Calculated properties

According to DFT-LDA, layered hexagonal (held flat) Al0.67Sc0.33N with Ge on 12.5% of the cation sites and compensating vacancies on 4.17% of the cation sites (stress-free, one quasi-random Al24Sc16Ge6N48 cell) (remark: not checked against measurements) has an energy relative to the wurtzite phase of 68.8 meV per formula unit.
According to HSE06 on r2SCAN+rVV10 geometries, a free-standing (001) film of 6 cation layers cut from monoclinic (P21/c) Hf0.5Zr0.5O2 (Hf and Zr in alternate planes, with 1 × (3 O replaced by 2 N) on each face per 27 Å² cell) (remark: not checked against measurements) has a surface energy (mean of both faces, relative to the crystal and free NH3 and H2O at 0 K) of 4.61 J/m², an energy relative to the bulk monoclinic (P21/c) phase and free NH3 and H2O at 0 K of 1277.1 meV per cation, an energy of the crystal that it was cut from relative to the bulk monoclinic (P21/c) phase of 0.1 meV per cation, an energy change from the bare film (per 3 O replaced by 2 N, taking up NH3 and giving off H2O, negative if favorable) of 5.104 eV, a magnitude of the difference between its faces' vacuum levels of 0.10 eV and a change in ionisation energy from the bare film (from the bulk band edge, mean of both faces) of 0.34 eV.
At the rev-vdW-DF2//r2SCAN+rVV10 level, dried amorphous SiO2 with strained, exposed Si sites, 1.4 free OH/nm² and adsorbed NH3 (coverage 0.69 per nm², intact) (remark: the same calculation in r2SCAN+rVV10 missed its lab check; one small patch, and a learned potential made the glass; the surface is metastable, as it has a lower form) shows an adsorption energy (negative if bound) of -1.47 eV.
According to LAK on r2SCAN geometries, a Ga atom (bonded to 5 O; 3.38 Å from the defect) at interstitial H (charge -1; as H on metal; nearest metals Ga at 1.7 Å, In at 2.0 Å, In at 2.7 Å, Ga at 3.1 Å and Ga at 3.1 Å) in a-InGaZnO4 obtained at a quenching rate of 270 K ps⁻¹ (remark: such values missed their lab check; a learned potential made the glass; usually not the lowest form at this charge) has a quadrupole coupling C_Q of ⁷¹Ga of 16.4 MHz.
According to rev-vdW-DF2, an ordered monolayer of the thiol C4H10S (R-SH → RS* + H*, R = butyl, H* on a surface anion) on bare (001) surface of the monoclinic polymorph of HfO2 (3.79 molecules per nm², 1 per cell) (remark: not checked against measurements) has a reaction energy per molecule (from the uncoated surface and the gas, negative if favourable) of -1.76 eV and a reaction energy per area (from the uncoated surface and the gas, negative if favourable) of -6.7 eV/nm².
According to ωB97M(2)//PBE0-D3(BJ), the gas-phase reaction SiMe3(OEt) + HF → SiMe3F + EtOH (remark: not checked against measurements) has a reaction enthalpy at 298 K of -43.7 kJ/mol.
According to ωB97X-D3(BJ), gaseous TaF5(py)⁺ (doublet, cation of: pentafluoro(pyridine)tantalum) has a shortest Ta-F distance (center to ligand) of 1.833 Å, a longest Ta-F distance (center to ligand) of 1.885 Å, a Ta-N distance of 2.422 Å, a smallest F-Ta-F angle of 86 degrees, a largest F-Ta-F angle of 154 degrees and a smallest F-Ta-N angle of 77 degrees.
According to DFT-LDA, vacancy-compensated Y-doped Pca2₁ Hf0.5Zr0.5O2, Y on 12.5% of cation sites and vacancies on 3.12% of O sites ((001) film at +2% biaxial strain, one quasi-random Hf14Zr14Y4O62 cell) (remark: not checked against measurements) has a theoretical band gap (counting any defect levels) of 3.66 eV.
At the CCSD(T)//ωB97X-D3(BJ) level, the gas-phase ion-pair dissociation e⁻ + ZrCl2I → ZrCl2⁺ + I⁻ + e⁻ (remark: not checked against measurements) shows a thermochemical threshold energy at 0 K of 8.09 eV.
At the r²SCAN level, CsCl-type HfRu (r2SCAN structure) shows a product ρλ of resistivity and mean free path (constant mean free path) of 23.1 ×10⁻¹⁶ Ω m².
According to HSE, an O vacancy in a stack of amorphous SiO2 between Mo(110) electrodes with 1.8 more O per nm² (3.6 Å from the electrode's outer plane at interface 2, in the amorphous SiO2, at a site bonded to 2 Si, 8.9×10¹³ per cm²) (remark: one site in one model; includes a wider rearrangement of the stack; another form of the defect shifts it differently; only its sign was checked against measurements) has a shift of the electron barrier (positive if the effective work function rises) of 0.05 eV.
According to B3LYP-D4/C-PCM with 12 explicit outer waters, [MoO3(C2H3O2)(H2O)]⁻ in aqueous solution (octahedral, singlet, ligand bound by 2 carboxyl O; ligand, in any protonation state: acetate) has a mean bond length from Mo to the ligand's carboxyl O of 2.309 Å, a mean bond length from Mo to oxo of 1.738 Å, a mean bond length from Mo to water of 2.270 Å, a number of hydrogen bonds donated to the outer waters of 2 and a number of hydrogen bonds accepted from the outer waters of 7.
At the r2SCAN on r2SCAN+rVV10 geometries level, an I atom (in I2Ti; bonded to Ti, and to Ir of the surface; one of 2 alike) of reacted TiI4 (split into I2Ti (on Ir) and 2 × I (on Ir)) on Ir(111) (clean surface) (coverage 0.98 per nm²) (remark: other products may be lower) shows a Bader charge of I (ground state) of -0.38 e, a Bader charge of I (with the core hole, counting its charge) of 0.02 e and an adsorbate's gain of Bader electrons with the core hole (which overstates the charge transfer) of 0.77.
According to CCSD(T)//ωB97X-D3(BJ), the gas-phase dissociative electron attachment e⁻ + Mg(SiH3)Cl → Mg(SiH3)⁻ + Cl (remark: not checked against measurements) has a thermochemical threshold energy at 0 K of 3.56 eV.
At the r2SCAN with spin–orbit coupling + Boltzmann transport with a constant mean free path level, La3Pd4Ge4 in Immm, No. 71 (r2SCAN structure, axes a < b < c) (remark: not checked against measurements) shows a transverse orbital magnetoresistance Δρ/ρ (averaged over three axes, with field times mean free path at 100 T nm) of 2.7 %, a transverse orbital magnetoresistance Δρ/ρ (averaged over three axes, with field times mean free path at 1000 T nm) of 71 %, a longitudinal orbital magnetoresistance Δρ/ρ (averaged over three axes, with field times mean free path at 100 T nm) of 0.89 % and a longitudinal orbital magnetoresistance Δρ/ρ (averaged over three axes, with field times mean free path at 1000 T nm) of 15 %.
At the LAK on r2SCAN geometries level, an In atom (bonded to 5 O; 3.50 Å from the defect) at an O vacancy holding two H (charge +2; as one H on metal and a hydroxyl; the missing O was bonded to 2 In, 1 Ga and 1 Zn; nearest metals Zn at 1.9 Å, In at 2.2 Å, Ga at 2.4 Å, In at 2.6 Å and Zn at 3.2 Å) in non-crystalline In–Ga–Zn oxide with [In]:[Ga]:[Zn] = 2:1:2 (remark: such values missed their lab check, which had only other elements; a learned potential made the glass) shows a quadrupole coupling C_Q of ¹¹⁵In of 302 MHz.
According to HISS, the N_O defect in a-Ga-Zn-O (Ga/Zn = 1/2) (at an O site originally bonded to Ga at 1.86 Å, Ga at 1.87 Å, Zn at 2.00 Å, Fermi level at the conduction band minimum, against ½N2 and ½O2) (remark: a learned potential made the glass; not checked against measurements, and a related check on crystals missed; one site in one model) has a formation energy (charge +1) of 6.26 eV and a formation energy (charge -1) of 3.02 eV.
At the r2SCAN+rVV10//rev-vdW-DF2 level, the reaction CH3C(O)O* → CH2C(O)O* + H* on Ru(10-15) (remark: not checked against measurements) shows a reaction energy (each species adsorbed separately) of 0.06 eV.
According to r²SCAN, Si in Fd-3m, No. 227 (in tension along [111], other stresses relaxed) has a Young's modulus (at small strain) of 193 GPa.
At the transition-state theory on PBEsol with r2SCAN+rVV10's prefactor level, the Mo monomer on a monolayer of Au strained pseudomorphically to W(110) (remark: not checked against measurements; the added element's arrangement is assumed) shows a rate per path of hopping in the easiest direction (25 °C) of 94000 s⁻¹, a rate per path of hopping in the easiest direction (100 °C) of 2.8e+06 s⁻¹, a rate per path of hopping in the easiest direction (250 °C) of 1.3e+08 s⁻¹ and a rate per path of hopping in the easiest direction (400 °C) of 1.1e+09 s⁻¹.
According to LC-ωPBE-D3(BJ)/SMD//B3LYP-D4, Si-N bond scission by aqueous HCl in SiF3-NHSiH3 (a model cluster for Si3N4) (3 further explicit waters, etchant at 1 mol/L, its parts already together, associative path) (remark: this method missed its lab check) has a Gibbs energy of the reactant complex relative to the separated reactants (25 °C) of 24.1 kJ/mol, a Gibbs energy of the first transition state relative to the separated reactants (Si-O forms, 25 °C) of 40.0 kJ/mol, a Gibbs energy of the first intermediate relative to the separated reactants (adduct, 25 °C) of 31.1 kJ/mol, a Gibbs energy of the second transition state relative to the separated reactants (2 H transfers, 25 °C) of 32.9 kJ/mol, a Gibbs energy of the second intermediate relative to the separated reactants (adduct, 25 °C) of -15.0 kJ/mol and a Gibbs energy of the third transition state relative to the separated reactants (Si-Cl forms and Si-N breaks, 25 °C) of 47.7 kJ/mol.
At the GGA-PBEsol level, H at the bcc Mo Σ3(110) twist grain boundary (one solute atom per 0.84 nm²) (remark: only its sign in r2SCAN was checked against measurements) shows a Rice-Wang change in the work of separation per solute atom (negative if embrittling) (solute left where the cleavage finds it) of -0.76 eV.
At the PBE0-D3(BJ) level, gaseous Sb(OSiMe3)3 shows a shortest Sb-O distance (centre to ligand) of 1.930 Å, a longest Sb-O distance (centre to ligand) of 1.942 Å, an intrinsic atomic orbital charge on the central Sb of 1.49 e and a Bader charge on the central Sb of 1.97 e.
At the B2GP-PLYP-D3(BJ)//ωB97X-D3(BJ) level, the gas-phase ion-pair process e⁻ + SiH(OSiH3) → SiH⁺ + SiH3O⁻ + e⁻ (remark: not checked against measurements) shows a thermochemical threshold energy at 0 K of 9.98 eV.
At the r2SCAN with semicore states level, an O atom (bonded to 4 In at 2.05 to 2.42 Å) in amorphous In2O3 (a-In2O3) (defect-free, quenched sample 1) (remark: such values missed their lab check; a learned potential made the glass) shows a quadrupole coupling C_Q of ¹⁷O of 1.57 MHz.
At the HSE06-D3(BJ)//r2SCAN+rVV10 level, the reaction O-H* + HfCl4 → O-HfCl3* + HCl at a full inhibitor layer of trimethoxy(propyl)silane (bound by Si(nPr)(OMe)3 + H* → SiC5H13O2* + CH4O; 2.3 per nm²), less one molecule per cell, on hydroxylated monoclinic ZrO2(-111), with 4.5 bridging OH per nm² (1.33 nm² cell) (remark: not checked against measurements) shows a reaction energy (from the separated reactants to the adsorbed products) of -2.71 eV and a reaction energy (from the separated reactants to the separated products) of -2.22 eV.
According to HSE06 (partly with r2SCAN force constants) + T-matrix and Boltzmann transport, tantalum incorporated on the aluminum sublattice (TaAl) in zinc blende AlP in F-43m, No. 216 (neutral, 2 unpaired electrons, 1e20 defects/cm³, 300 K, relaxation-time approximation) (remark: the same calculation in r2SCAN missed its lab check; leaves out scattering by the defect's spin or reorientation) has a phonon frequency (below which 50% of the heat is carried) of 4.1 THz and a phonon mean free path (below which 50% of the heat is carried) of 65 nm.
According to HSE06-D3(BJ)//r2SCAN+rVV10 with a ωB97M-V cluster correction, the reaction Cl* + H* → HCl(g) (recombinative desorption) at the two atoms of one dimer (C-Cl and C-H) on otherwise H-covered diamond(001)-2×1 (1.01 nm² cell) (remark: r2SCAN+rVV10 missed its lab check on barriers; the products lie above the transition state; the saddle covers only part of the step) has an activation barrier of 3.00 eV and an overall barrier (largest rise from any state to a later one, desorption included) of 3.27 eV.
According to r2SCAN+rVV10, monoclinic (P21/c) ZrO2 with Ge on 25% of the cation sites (stress-free, one quasi-random Zr24Ge8O64 cell) (remark: the monoclinic phase is strongly distorted) has a mean Born effective charge of Ge of 4.38 e, a mean Born effective charge of Zr of 5.26 e and a mean Born effective charge of O of -2.52 e.
According to binary-encounter-Bethe (BEB) theory on Hartree-Fock orbitals with an ωB97M-V threshold, gaseous Ta(NtBu)H3 (name: (tert-butylimido)trihydridotantalum) (remark: not checked against measurements; Hartree-Fock's electronic state may differ from DFT's) has a total electron-impact ionization cross section at 10 eV of 0.117 Å², a total electron-impact ionization cross section at 12 eV of 0.658 Å², a total electron-impact ionization cross section at 15 eV of 2.58 Å², a total electron-impact ionization cross section at 20 eV of 6.92 Å², a total electron-impact ionization cross section at 30 eV of 12.9 Å² and a total electron-impact ionization cross section at 50 eV of 17.6 Å².
At the PBE0-D3(BJ)//ωB97X-D3(BJ) level, dissociative ionization of gaseous C6F14 into CF3CFCF2CF2CF2CF3 + F⁺ + 2 e⁻ by electron impact (parent molecule: perfluorohexane) shows a thermochemical threshold energy at 0 K of 22.12 eV.
At the optB88-vdW//rev-vdW-DF2 level, the reaction NH2N* → NHN* + H* on Hf/N-terminated HfN(100) (remark: the same calculation in rev-vdW-DF2 missed its lab check; the program warned about an electronic state) shows an activation barrier from the adsorbed reactant of 0.73 eV.